DFT results

Formula & Space group & Functional & Volume [Å³/atom] \\
\hline
V-Fe-Sn compound V$_{3}$Fe$_{3}$Sn$_{4}$ & R3m & DFT (r2SCAN) & 17.0 \\
Ga2SiS5 & P2 & r²SCAN+rVV10 & 21.1 \\
SrCoSb2S5 & P212121 & DFT (r2SCAN) & 23.1 \\
iron nitride (Fe$_{5}$N) & C222$_{1}$ & DFT (r2SCAN) & 11.0 \\
CoGa2VTe6 & C2 & r²SCAN+rVV10 & 26.2 \\
yttrium scandium silicide (Y$_{2}$ScSi$_{2}$) & P4/mbm & DFT (r2SCAN) & 22.3 \\
Ca4P2Se & Pnma & DFT (r2SCAN) & 26.6 \\
vanadium manganese carbide (V$_{2}$Mn$_{2}$C$_{3}$) & R$\bar{3}$m & DFT (r2SCAN) & 9.5 \\